Formula	Symmetry	System	Method	Remark	Result
ordered Sr0.8Ca0.2O	I4/m, no. 87	-	r2SCAN meta-GGA	-	calculated band gap 3.87 eV
CuBi3O6	P2/m	(110) surface, 9.5 Å film	HSEsol	-	calculated band gap 1.29 eV
copper aluminate spinel	-	Nb_Al defect, substituted fraction x = 1/8	DFT (PBEsol)	-	D(E) averaged from about 0.4 eV below to about 0.4 eV above EF 0.461 states/eV per atom; degree of spin polarisation around EF -58.75 %; total spin moment ms of the cell 2 μB; largest local spin magnetic moment μ_spin 0.420 μB
Cs2KRbAs6	Fmm2	-	DFT (PBEsol)	doubtful: the gap is so narrow that the bands may be inverted	directionally averaged hole effective mass (harmonic mean) 0.449 m0